Simulation summary

Calculations on an O atom (bonded to 2 In and 2 Zn at 2.03 to 2.39 Å) in InGaZnO₄ (amorphous, quench rate = 3 K/ps) (non-defective cell, melt-quench realization 8) with r2SCAN with semicore states (remark: such values missed their lab check; a learned potential made the glass) yield a quadrupole coupling C_Q of ¹⁷O of 2.22 MHz.